Computed values

Within r²SCAN+rVV10, t-phase ZrO$_2$ (P42/nmc) with 3.12% Be (cation-site basis) and 1.56% compensating O vacancies (O-site basis) (Zr$_{31}$BeO$_{63}$ SQS supercell, one configuration, matched to the polar phase's (001) plane at -2% biaxial strain, own lowest-energy orientation) (remark: this method missed its lab check) is found to have an energy relative to the polar Pca21 film of -21.9 meV per formula unit.
Within DD-PBE0, interstitial F in amorphous In-Ga oxide (In:Ga = 3:1) (at a site where it rests at charge -1 as a fluoride ion, with F bonded to Ga at 1.98 Å, In at 2.24 Å, Fermi level at the conduction band minimum, against ½F2) (remark: a learned potential made the glass; not checked against measurements; one site in one model; includes a lasting rearrangement of the glass) is found to have a formation energy (charge -1) of -2.95 eV.